DFT results

With r2SCAN + T-matrix and Boltzmann transport, we obtain for a hydrogen interstitial defect in cubic diamond (carbon) (charge -1, no free-carrier scattering, 1e20 defects/cm³) (remark: this method missed its lab check on dopants that give free carriers) a kL (T = 200 K) of 2160 W m-1 K-1, a kL (T = 400 K) of 811 W m-1 K-1 and a kL (T = 600 K) of 606 W m-1 K-1.
Calculations on As in place of one Si atom 1.6 Å below the Ni/Si-terminated NiSi(010) surface (axes b < a < c) with BEEF-vdW on rescaled rev-vdW-DF2 geometries (remark: the same calculation in rev-vdW-DF2 missed its lab check on pure metals; metastable, as a structure with a displaced host atom lies lower) yield a substitutional incorporation energy (As source: gaseous AsH3 minus 3/2 H2, Si sink: crystalline Si) of 0.00 eV and a solute segregation energy (zero at the corresponding site 5.0 Å deep, negative where this site is more stable) of -0.02 eV.
With HISS, we obtain for a Si vacancy near the interface of nitrided SiO2 on 4H-SiC(11-20) (2.2 Å into the 4H-SiC from interface 1) (remark: one site in one model; a metastable level in HSE06; a broken-symmetry spin state; the same calculation in HSE06 missed its lab check) a position of the -1/-2 charge transition level relative to the valence-band maximum of 4H-SiC of 2.76 eV.
With r2SCAN, we obtain for S substituting for Al at the metastable form of the coincidence interface of Al-terminated θ-CuAl2(001) with Ta-terminated WC-type TaN(0001) (substituting on the most open Al site, one solute atom per 1.08 nm², matched at 3:15 surface cells, rotated by 15°, TaN strained by 0.1% and -3.7%) (remark: not checked against measurements; an idealized interface, with no sites tried inside the TaN; the clean interface may be only metastable) an impurity segregation energy with respect to a substitutional lattice site in bulk CuAl2 (negative if bound) of -0.93 eV.